V_O–H complex near the o-Hf<sub>0.5</sub>Zr<sub>0.5</sub>O<sub>2</sub>(100)/a-SiO<sub>2</sub> interface, 1.8 Å into the orthorhombic Hf0.5Zr0.5O2 from interface 1 by r2SCAN meta-GGA (remark: one site in one model; a metastable level in HSE06; the passivant doesn't stay bonded at the defect; includes a wider rearrangement of the stack; its depth differs with its charge; the same calculation in HSE06 missed its lab check) => defect charge transition energy (+2/+1) above the valence band edge of orthorhombic Hf<sub>0.5</sub>Zr<sub>0.5</sub>O<sub>2</sub> 1.71 eV
an O vacancy with 2 N in place of 2 O beside it near the interface of orthorhombic Hf0.5Zr0.5O2(100) on amorphous Al2O3, 0.0 Å into the amorphous Al2O3 from interface 1 by HISS (remark: one site in one model; a metastable level in HSE06; involves a charge at which two N have bonded as N2 or its anion; the defect moves or rebonds away from this site; a nearby site is lower; a lower state of another sort isn't counted; includes a wider rearrangement of the stack; its depth differs with its charge; the same calculation in HSE06 missed its lab check) => defect charge transition energy (+6/+5) above the valence band edge of orthorhombic Hf<sub>0.5</sub>Zr<sub>0.5</sub>O<sub>2</sub> 3.11 eV